Calculated properties

Calculations on CdPb2O2I2 [C2/m] with rVV10 yield an average volume per atom of 26.3 Å³ per atom.
With HSE06, we obtain for the (11-20) surface of In3AlAs2Sb2 [P3m1] (10.9 Å film) a VBM depth below vacuum of 5.07 eV.